First-principles data

Formula  System  Functional  Net number of unpaired spins (0.2 Å apart)  Net number of unpaired spins (0.25 Å apart)  Net number of unpaired spins (0.3 Å apart)  Net number of unpaired spins (0.35 Å apart)  Net number of unpaired spins (0.4 Å apart)  Net number of unpaired spins (0.45 Å apart)
isolated S⁰–Y⁰ atom pair  for the lowest-energy unrestricted determinant found  scalar-relativistic r²SCAN  1  1  1  1  1  1